DFT results

C on O's site near the interface of amorphous HfO2 on amorphous InGa3Zn2O8, 0.1 Å into the amorphous HfO2 from interface 1 by HISS (remark: one site in one model; shallow levels aren't counted; includes a wider rearrangement of the stack) => q for E_VBM ≤ EF ≤ E_CBM in a-InGa3Zn2O8 6 e
a regular Ga atom (as a self-trapping site) near the interface of amorphous Al2O3 on amorphous InGa3Zn2O8, 1.1 Å into the amorphous InGa3Zn2O8 from interface 1, at a site bonded to 4 O by TASK (remark: one site in one model; shallow levels aren't counted) => q for E_VBM ≤ EF ≤ E_CBM in a-InGa3Zn2O8 0.00 e